r2SCAN run on InGaZnO₄ in the amorphous state, Zn atom (bonded to 4 O; to 5 O without the defect; 2.13 Å from the defect) at an O vacancy holding one H (charge -1; as H on metal; the missing O was bonded to 1 Ga and 2 Zn; nearest metals Ga at 1.7 Å, Zn at 1.9 Å, Zn at 2.1 Å, Ga at 3.2 Å and Ga at 3.6 Å) (remark: such values missed their lab check; a learned potential made the glass; it may ionize in a larger cell; metals trap two of the electrons, and in HSE06 such forms are almost never as stable as charge +1) finished: ⁶⁷Zn C_Q = 14.4 MHz, quadrupolar asymmetry = 0.47
ωB97M-V//ωB97X-D3(BJ) run on the gas-phase dissociative ionization e⁻ + SnMe3(CH2tBu) → SnMe3⁺ + CH2tBu + 2 e⁻ (remark: not checked against measurements) finished: thermochemical onset at 0 K = 9.21 eV
ωB97M-V//ωB97X-D3(BJ) run on F⁺ fragment ion production via e⁻ + VF₅ → VF₄ + F⁺ + 2e⁻ in the gas phase (remark: not checked against measurements; a structure keeps a stray imaginary mode) finished: thermochemical onset at 0 K = 19.82 eV
PBEsol ΔSCF on r2SCAN geometries run on TiN(001)/m-HfO₂(010)/TiN(001) stack with 7.5 extra O atoms per nm², Hf atom (bonded to 7 O at 2.01 to 2.23 Å; 3.4 Å from the defect's centre; 3.7 Å into the monoclinic HfO2(010) from the electrode's outer plane) at La on Hf's site (3.0 Å into the monoclinic HfO2(010) from the electrode's outer plane) in a stack (remark: atoms' shifts narrowly missed their lab check; one small model of the interface; includes a wider rearrangement of the stack; the frozen core made Hf's shifts 21% too large in test molecules) finished: XPS binding-energy shift of Hf 4f from the same atom's defect-free value = -0.70 eV, Hf 4f binding-energy shift excluding final-state screening, vs. the same atom with no defect = -0.74 eV, final-state contribution to the Hf 4f core-level shift relative to the same atom without the defect = 0.04 eV
HISS run on β-Si₃N₄, point defect Ptᵢ, total magnetization (μB): 1 for q = -1, 0 for q = -2 (remark: one charge is never the lowest (negative U); such values missed their lab check) finished: lattice relaxation energy in charge state -1, starting from the relaxed structure of charge state -2 = 0.95 eV, Huang-Rhys parameter for charge state -1, from the relaxed geometry of charge state -2 = 16, effective phonon frequency ħΩ for charge state -1 in the -1/-2 configuration coordinate diagram = 52 meV, lattice relaxation energy in charge state -2, starting from the relaxed structure of charge state -1 = 0.99 eV, Huang-Rhys parameter for charge state -2, from the relaxed geometry of charge state -1 = 16, effective phonon frequency ħΩ for charge state -2 in the -1/-2 configuration coordinate diagram = 55 meV
r2SCAN run on Al₃Ir (space group P6₃/mmc) (remark: not checked against measurements; the lattice has imaginary phonons at 295 K in one or more functionals) finished: Al s-orbital share of the PDOS at E_F = 18 %, Al p-orbital share of the PDOS at E_F = 53 %, percentage Al d character of the projected density of states at the Fermi level = 3 %, Ir p-orbital share of the PDOS at E_F = 4 %, percentage Ir d character of the projected density of states at the Fermi level = 22 %
rev-vdW-DF2 run on antimony substituting for a single silicon atom 0.6 Å beneath the nickel-terminated (100) surface of delta-Ni₂Si, c > a > b cell setting, Sb does not stay on the site when relaxed finished: vertical position of Sb above the clean surface's outermost atoms = 0.49 Å, off-site relaxation distance of antimony = 1.10 Å, nearest-neighbor Sb–Ni distance = 2.46 Å, q_Bader(Sb) = 0.18 e, maximum relaxation distance of any host atom = 0.24 Å
r2SCAN+rVV10 + harmonic transition-state theory on rescaled rev-vdW-DF2 geometries and vibrations run on H out-diffusion at the Ni/Si-terminated NiSi(111) surface, axes b < a < c, the most weakly bound atom of an adsorbed layer of 10.4 H atoms/nm² (8 per cell), with the others left on the surface, from its most stable site up to 2.15 Å deep to that on the surface, no tunneling (remark: not checked against measurements) finished: rate constant at 200 °C expressed as log₁₀(k/s⁻¹) = 12.2, rate constant at 300 °C expressed as log₁₀(k/s⁻¹) = 12.4, rate constant at 400 °C expressed as log₁₀(k/s⁻¹) = 12.5
rev-vdW-DF2//r2SCAN+rVV10 run on O-adsorbed Cu(100) (θ = 15.8 O/nm², initially adsorbate-free surface), removal of one surface atom as CuO(g), surface area of 1.01 nm² per cell (remark: not checked against measurements; a rebuilt layer, which a real surface needn't reach; an upper bound; r2SCAN+rVV10's magnetism here may be an artefact) finished: removal energy at the easiest site found, with any ligands taken from the surface = 4.58 eV
CCSD(T)//PBE0-D3(BJ) run on the gas-phase reaction Si(OMe)4 + H2O → Si(OH)(OMe)3 + MeOH (remark: not checked against measurements; the barrier from the reactants' complex may be much higher) finished: one-step enthalpic barrier at 298 K, measured from the isolated reactants = 93.0 kJ/mol
PBE0-D3(BJ)//ωB97X-D3(BJ) run on the gas-phase reaction SiCl(CH3)3 + cyclo[CH2SiH2CH2SiH2] → Si(CH3)3(CH2SiH2CH2SiH2Cl), second reactant: a molecular model of a carbosilane ring of two Si; surface modeled: a low-k organosilicate (remark: not checked against measurements; another of the model's groups binds in the highest saddle, which may lie too low) finished: activation enthalpy ΔH‡ at 298 K for the singlet pathway from isolated reactants = 188.4 kJ/mol
scalar-relativistic Hartree-Fock run on H–Nb pair (neutral atoms, isolated), energy: CM frame, scattering: classical, potential: repulsive part, state: lowest found (remark: not checked against measurements) finished: momentum transfer cross-section σ_mt at a collision energy of 100 eV = 1.11 Å², momentum transfer cross-section σ_mt at a collision energy of 300 eV = 0.510 Å², momentum transfer cross-section σ_mt at a collision energy of 1000 eV = 0.169 Å², momentum transfer cross-section σ_mt at a collision energy of 3000 eV = 0.0531 Å²
ωB97M-V/C-PCM//B3LYP-D4 run on Si(NH₂)₂F-N(SiH₃)₂ + H2O reaction in aqueous solution (Si–N cleavage, silicon nitride cluster model), model with 3 extra explicit waters, reacting associatively in pure water (remark: this method missed its lab check) finished: Gibbs energy of the fourth transition state relative to the separated reactants (Si-O forms and H transfer, 25 °C) = 42.7 kJ/mol, free energy of the adduct INT4 relative to the isolated reactants at 25 °C = -38.2 kJ/mol, ΔG of the fifth intermediate (adduct) vs. separated reactants at 25 °C = 31.8 kJ/mol, Gibbs energy of the sixth transition state relative to the separated reactants (H transfer, 25 °C) = 35.1 kJ/mol, free energy of the sixth intermediate, an adduct, with respect to the isolated reactants at 25 °C = 26.8 kJ/mol, ΔG of the product complex vs. separated reactants (25 °C) = -38.2 kJ/mol
r2SCAN+rVV10 run on W (110), bare, reaction HfCl4 → HfCl3* + Cl* at a full inhibitor layer of acetic acid (bound by AcOH → C2H3O2* + ½ H2; 7.4 per nm²), less one molecule per cell,, A = 1.48 nm² per cell (remark: not checked against measurements; the inhibitors move aside, over an unknown barrier) finished: ΔE‡ relative to the separated reactants = 1.46 eV, ΔE‡ (from the adsorbed state) = 1.84 eV, change in transition-state energy on inhibition, inhibited minus uninhibited, most favourable site on each surface = 4.48 eV, adsorbed-product state energy with respect to the isolated reactants = 0.37 eV
r2SCAN+rVV10 run on hydroxylated m-HfO₂(-111) surface (OH coverage: 2.3 nm⁻² terminal, 2.3 nm⁻² bridging), band of the skeletal bend at Mo bonded to five C and O (mixed with the skeletal bend at O bonded to C and Hf; the highest in wavenumber of 3 such; one mode per cell) at the reacting site after the step Mo(CO)6 → Mo(CO)5* + CO, in-plane cell area of 1.3 nm² (remark: the product may have lower forms) finished: relative weight of the specified vibration in the band = 48 %
PBEsol run on rutile-structured TiO₂ with Ti-site Si substitution (1 in 8 f.u.), epitaxial (101) film fully strained on IrO₂, P-1 phase (remark: not checked against measurements) finished: strain energy with respect to the stress-free structure = 4.4 meV per formula unit, average in-plane normal stress (positive in tension) = -0.4 GPa, basal-parameter misfit strain imposed on the film plane (+ tensile, − compressive) = -1.72 %, in-plane misfit strain from the c lattice constant (tensile positive) = 8.28 %
r2SCAN-D4//ωB97X-D3(BJ) run on gas-phase dissociative electron attachment e⁻ + RhMeCl2 → RhCl2 + CH3⁻ (remark: not checked against measurements; a ground state's spin is unsure) finished: thermochemical onset at 0 K = 2.25 eV
r2SCAN+rVV10 run on SiMe3(OMe) adsorbed on a free monolayer of MoS2, coverage 0.72 per nm², intact (remark: not checked against measurements) finished: E_ad (negative values indicate attraction to the surface) = -0.43 eV
r2SCAN with HSE06 band edges run on B-Ta₂O₅, point defect Zr_Ta (remark: this method missed its lab check) finished: highest thermodynamically stable charge state = 1 e, lowest charge state that is stable = -1 e
r2SCAN+rVV10 run on F adatom on freestanding monolayer WS₂, coverage of 0.72 × 10¹⁴ cm⁻² finished: E_def(surface) = 0.02 eV, interaction term of the adsorption energy, with adsorbate and surface in their deformed geometries = -1.34 eV, nonlocal dispersion contribution to the adsorption energy = -0.07 eV, ΔZPE_ads = 0.03 eV, highest harmonic ν̃ of the adsorbate = 409 cm-1
r2SCAN+rVV10 on rescaled PBEsol geometries run on Ru (space group P63/mmc), step along [-12-10] (that of faces tilted towards (0001)) on the (10-11) surface, unreconstructed, terrace ending in a close pair of planes, one layer high, from the vicinal (20-23) surface with terraces 10.8 Å wide, lowest-energy edge termination in PBEsol, whose least coordinated atom is Ru with 7 neighbours (remark: this method missed its lab check; depends on the convention for the terraces' area, here their perpendicular projection) finished: energy to form one repeat length of step edge = 388 meV, formation energy per unit length of step edge = 143.8 meV/Å
rev-vdW-DF2 on r2SCAN+rVV10 geometries run on a-SiOC (9 at.% C, H-free, Si₄₂C₁₀O₆₄ supercell), one NH3 molecule, lowest-energy site in one cell, centered 2.42 Å from the nearest atom of the pristine glass, shortest contact N–Si 2.03 Å (remark: not checked against measurements; the glass is a bond-switching model; for the intact gas, which may also react with the glass) finished: incorporation energy relative to the isolated gas species (negative if bound) = -0.69 eV
PBEsol run on Hf₂Ga (space group I4/mcm), DFT-r2SCAN optimised crystal structure finished: average carrier speed at the Fermi level = 4.04 ×10⁵ m/s
optB88-vdW//r2SCAN+rVV10 run on hydroxylated monoclinic ZrO2(-111), with 4.5 bridging OH per nm², reaction Mo(PhEt)2 → Mo(PhEt)* + PhEt (Mo(PhEt)2 = bis(ethylbenzene)molybdenum), 1.33 nm² cell (remark: not checked against measurements) finished: ΔE_rxn (separated reactants → separated products) = -0.13 eV
r2SCAN run on B2 RuAl (space group Pm-3m), point defect Rh_Ru (remark: not checked against measurements) finished: isotropic elastic dipole (positive for lattice expansion) = -0.3 eV
transition-state theory on HSE06-D3(BJ)//r2SCAN+rVV10 with a CCSD(T) cluster correction run on silicon (100) surface in the 2×1 reconstruction with one hydrogen atom at each end of every dimer, etch step (*Si)2(*SiH)SiH + HCl(g) → (*Si)2SiHCl + *SiH2 (HCl breaking the Si-Si dimer bond; biaxially strained by +2%), simulation cell of 1.23 nm² (remark: r2SCAN+rVV10 missed its lab check on barriers) finished: log10 of the elementary-step rate per free surface site in s⁻¹ from the gas at p = 1 Torr and T = 25 °C = -21.3, log10 of the elementary-step rate per free surface site in s⁻¹ from the gas at p = 1 Torr and T = 250 °C = -10.8, log10 of the elementary-step rate per free surface site in s⁻¹ from the gas at p = 1 Torr and T = 600 °C = -5.1, log base 10 of the per-second reaction rate constant of the adsorbed species at 25 °C = -15.2
LAK + Boltzmann transport with a constant mean free path run on La₄RuCd (space group F-43m), DFT-r2SCAN optimised crystal structure (remark: not checked against measurements) finished: orbital magnetoresistance with the field perpendicular to the current (three-axis average, field × mean free path = 100 T nm) = 6.6 %, orbital magnetoresistance with the field perpendicular to the current (three-axis average, field × mean free path = 1000 T nm) = 140 %, longitudinal orbital MR (three-axis average, field × mean free path = 100 T nm) = 3.2 %, longitudinal orbital MR (three-axis average, field × mean free path = 1000 T nm) = 34 %
r2SCAN run on N_O defect in a-In-Ga-Zn-O with a cation ratio of In:Ga:Zn = 4:2:3, O site originally coordinated by Ga (1.85 Å) and two In (2.09, 2.14 Å), E_F at the CBM, referenced to ½N₂ and ½O₂ (remark: a learned potential made the glass; not checked against measurements, and a related check on crystals missed; one site in one model) finished: E_f (q = +1) = 5.58 eV
B2GP-PLYP-D3(BJ)//ωB97X-D3(BJ) run on gas-phase dissociation 2-C4F6 → CF3CC + CF3, parent molecule: hexafluoro-2-butyne (remark: not checked against measurements) finished: D_0 = 5.38 eV
LC-ωPBE-D3(BJ)/SMD//B3LYP-D4 run on the aqueous oxidation of the Ge-Si bond of Ge(SiH3)(OH)2-SiH3 (a cluster model of SiGe) by H2O2 with F⁻, 3 further explicit waters, etchant at 1 mol/L, its parts already together, multistep oxidation (remark: this method missed its lab check; ωB97M-V's barriers for Ge and SiGe are far above those from measured etch rates) finished: ΔG‡ at 25 °C (maximum rise in G from the reactants or any prior minimum) = 108.5 kJ/mol, log₁₀(k_TST/s⁻¹) per bond (25 °C, [preassociated etchant] = 1 M) = -6.2
PBEsol on rescaled r2SCAN geometries run on additional O atom in a-Ta₂N, single cell, lowest-energy site, Ta neighbors at 1.99, 2.14 and 2.36 Å, no ZPE (remark: not checked against measurements; a most stable site has a host atom moved to another place, and a lower one may have been missed; a learned potential made the glass) finished: solution energy E_s per dissolved atom at the energetically preferred site, from O₂ gas (spin S = 1) = -3.70 eV
r2SCAN with spin–orbit coupling + Boltzmann transport with a constant mean free path run on Li₂AgPb (space group F-43m), DFT-r2SCAN optimised crystal structure (remark: not checked against measurements) finished: orbital magnetoresistance with the field perpendicular to the current (three-axis average, field × mean free path = 100 T nm) = 0.42 %, orbital magnetoresistance with the field perpendicular to the current (three-axis average, field × mean free path = 1000 T nm) = 21 %, longitudinal orbital MR (three-axis average, field × mean free path = 100 T nm) = 0.40 %, longitudinal orbital MR (three-axis average, field × mean free path = 1000 T nm) = 16 %